At the DD-r2SCAN + one-dimensional multiphonon theory with HSE06 coupling level, the Zr_Si-Liᵢ complex in low quartz (silicon(IV) oxide) (spin-polarized, total moment 0 μB at charge state +1 and 1 μB at charge state 0) (remark: from an extrapolated curve; depends on where the coupling is taken; such values missed their lab check badly, and real capture can be far faster) shows a direct multiphonon capture cross-section at 300 K (electron capture at charge +1) of 1.7e-16 cm².

According to HSE06 + one-dimensional multiphonon theory, Mg on Ga's site next to a vacancy of Ga in beta-Ga2O3 (C2/m) (on the Ga site with 4 O neighbours at a mean 1.84 Å and the Ga site with 6 O neighbours at a mean 2.00 Å, net spin 1 μB at charge +1 and 2 μB at charge 0, in a metastable form at charge +1 and 0) (remark: the same atoms are lower as another defect; may be a broken-symmetry spin state; one charge is never the lowest (negative U); the pair isn't bound at some charges; the carrier's state changes on the way, so the curve is extrapolated; the carrier changes its orbital on the way; from an extrapolated curve; other routes probably dominate; such values missed their lab check badly, and real capture can be far faster) has a direct multiphonon capture cross-section at 300 K (electron capture at charge +1) of 5.6e-23 cm², a direct multiphonon capture cross-section at 150 K (electron capture at charge +1) of 4.2e-24 cm², a direct multiphonon capture cross-section at 450 K (electron capture at charge +1) of 1.1e-21 cm², a direct multiphonon capture coefficient at 300 K (electron capture at charge +1) of 1.3e-15 cm³/s and an activation energy of the capture cross-section near 300 K (electron capture at charge +1) of 0.16 eV.

According to DD-r2SCAN + one-dimensional multiphonon theory with HSE06 coupling, S on C's site next to interstitial C in 4H-SiC (P63mc) (on the quasi-cubic site of C, net spin 1 μB at charge +3 and 0 μB at charge +2, in a metastable form at charge +2) (remark: the pair isn't bound at some charges; the repulsion is overstated; such values missed their lab check badly, and real capture can be far faster) has a direct multiphonon capture cross-section at 300 K (hole capture at charge +2) of 6e-20 cm².

At the DD-r2SCAN + one-dimensional multiphonon theory with HSE06 coupling level, Si on Al's site next to a vacancy of N in wurtzite AlN (P63mc) (net spin 0 μB at charge 0 and 1 μB at charge -1) (remark: a lower electronic state was found; from an extrapolated curve; other routes probably dominate; such values missed their lab check badly, and real capture can be far faster) shows a direct multiphonon capture cross-section at 300 K (electron capture at charge 0) of 4.7e-18 cm².